Computed values

Compound & Space group & System & Method & Nearest-neighbor distance averaged over all atoms [angstrom] & Shortest center-to-vertex distance in the C coordination polyhedron [angstrom] & Maximum distance from C to its first-shell neighbors [angstrom] \\
\hline
Ti8C5 & R-3m & +1% biaxial strain in the (11-20) plane, other dimensions held & PBEsol & 2.104 & 2.092 & 2.169 \\